First-principles data

formula; space group; method; volume [Å³/atom]
hexagonal Sr2Rh12Sn7; P-6; PBEsol; 18.2
rhombohedral Mg4VO5; R-3m; r2SCANh; 9.3
YPd2In; Fm-3m; r2SCAN; 19.3
BaMn2Ge2; I4/mmm; r2SCAN; 21.9